{"compound": "OsCl3 (osmium chloride)", "space_group": "R-3m, #166", "method": "r²SCAN+rVV10", "avg. Bader vol. (Os) [Å³]": 13.8, "avg. Bader vol. (Cl) [Å³]": 26.3}
{"compound": "La-Ru-Sn compound LaRuSn", "space_group": "Pnma, #62", "method": "DFT (r2SCAN)", "average net Bader charge per La atom [e]": 1.22, "average net Bader charge per Ru atom [e]": -1.07, "average net Bader charge per Sn atom [e]": -0.15}
{"compound": "Rb5Au2I (rubidium gold iodide)", "space_group": "I4/mcm, #140", "method": "DFT (r2SCAN)", "Fermi-level DOS projected onto Au 5d orbitals (per eV per Au atom)": 0.016, "Fermi-level DOS projected onto I 5p orbitals (per eV per I atom)": 0.13}
{"compound": "Sr4MnTi3O12 (strontium manganese titanium oxide)", "space_group": "Im-3m, #229", "method": "r²SCAN+U", "unsigned quadrupole coupling constant (QCC) of Mn [MHz]": 0.059, "highest Mn NQR frequency [MHz]": 0.018, "zz component of the Ti electric-field-gradient tensor in its principal axis system [×10²¹ V/m²]": 2.93, "Ti quadrupolar asymmetry parameter ηQ": 0.00, "unsigned quadrupole coupling constant (QCC) of Ti [MHz]": 17.5, "highest Ti NQR frequency [MHz]": 3.74}